Simulation summary

r²SCAN gives the (100) surface plane of orthorhombic Mn2Co3Al (Cmmm) (7.9 Å film) a mean distance to the nearest neighbour of 2.434 Å, a distance between the film's outermost nuclei of 6.299 Å and a shortest distance between two atoms of 2.416 Å.
r²SCAN gives the (010) surface of Mn2Al3Si2 (Cm) (7.5 Å film) (remark: doubtful) a surface energy of 1.6 J/m².
optB88-vdW gives the (100) surface plane of monoclinic TaNi4Ga (C2/m) (4.2 Å film) a density of states within about 0.2 eV of the Fermi level of 0.645 states/eV per atom.
HSE06 gives tetragonal ordered Hf0.5Zr2.5AuN (I4/mmm) a transverse speed of sound in a polycrystal of 3.076 km/s and an elastic Debye temperature of 393.7 K.
rVV10 gives PtGeS2Se (C2/m) a shear modulus (Hill average) of 12.88 GPa, a Young's modulus (Hill average) of 34.04 GPa and a Poisson's ratio (Hill average) of 0.321.
N12 predicts that monoclinic ScPb2BiO6 (P21/c) (remark: doubtful) has a mean electron effective mass of 0.56 electron masses.
r²SCAN+rVV10 predicts that a titanium atom occupying a vanadium lattice site in hexagonal TaNb2VN4 (P-6m2) (1 in 4) has a density of states within about 0.4 eV of the Fermi level of 0.260 states/eV per atom.
PBEsol predicts that MnCo5Ga2 (I4/mmm) has a density of states within about 0.2 eV of the Fermi level of 0.812 states/eV per atom, a spin polarisation near the Fermi level of -37.97 %, a shear modulus (Hill average) of 85.42 GPa, a Young's modulus (Hill average) of 225.0 GPa, an elastic constant C11 of 358.2 GPa and an elastic constant C12 of 80.73 GPa.
MN15-L predicts that Co substituting for Ni (next to 1 Ti and 7 Zn) in TiNi3Zn2 (P-3m1) (4.17% Co) has a density of states within about 0.4 eV of the Fermi level of 0.644 states/eV per atom.
LDA gives the (100) surface of ScAu3 (Pmmn) (9.6 Å film) a density of states within about 0.2 eV of the Fermi level of 0.492 states/eV per atom.
SOGGA gives the (11-20) surface of NaYTl2Cl6 (R-3) (3.8 Å film) an electron affinity of 3.3 eV.
PBEsol predicts that a neutral O vacancy (site 3 of 3) in SrTiVO5 (C2/c) (32-atom cell) (remark: doubtful: differences from other cells or methods may come from unequal k-meshes, smearings or other settings) has a largest spin moment on one atom of 1.375 μB.
r²SCAN+D3(BJ)+SOC predicts that monoclinic SnBiSe3 (P21/m) (remark: doubtful: it includes the strain energy of another functional's geometry) has a formation energy of -0.3 eV per atom.
PBEsol gives the (100) surface of Pd2InSb (P21/c) (7.9 Å film) a theoretical band gap of 0.0 eV.
LDA predicts that the (010) surface plane of monoclinic MgAg5Ga6 (C2/m) (13.2 Å film) (remark: doubtful: it includes the strain energy of another functional's geometry) has a surface energy of 1.0 J/m².
r²SCAN gives Ti3InS6 (R-3) a lattice constant a of 5.932 Å and a lattice constant c of 22.90 Å.
PBEsol gives the (110) surface plane of tetragonal Ge2C (I41/amd) (3.7 Å film) a surface energy of 1.5 J/m².
HSE06 predicts that a sulfur atom occupying a boron lattice site in CuAl2-type dichromium boride (1 in 8) has a substitution energy of 1.6 eV.
r²SCAN gives the (100) surface plane of tetragonal SrTiIr (P4/nmm) (10.7 Å film) a work function of 3.1 eV.
PBEsol predicts that Mn2IrCo2PdGa2 (P-4m2) has a net magnetic moment of 1.1 μB per atom.
PBEsol predicts that the (100) surface of MnNi2Zn (I4/mmm) (7.5 Å film) has a density of states within about 0.2 eV of the Fermi level of 0.538 states/eV per atom, a spin polarisation near the Fermi level of -19.82 % and a largest spin moment on one atom of 3.767 μB.
HSE06 gives a neutral Sn vacancy (site 2 of 5) in Au4AgCu2Sn5 (P3m1) (36-atom cell, from the pure elements) (remark: doubtful: it includes the strain energy of another functional's geometry) a formation energy of 1.0 eV.
r²SCAN+SOC predicts that a calcium atom occupying a palladium lattice site in B2 PdIn (1 in 16) has a density of states within about 0.4 eV of the Fermi level of 0.353 states/eV per atom.
PBEsol predicts that a gallium atom occupying a molybdenum lattice site in AlB2-type molybdenum diboride (1 in 8) has a density of states within about 0.4 eV of the Fermi level of 0.461 states/eV per atom.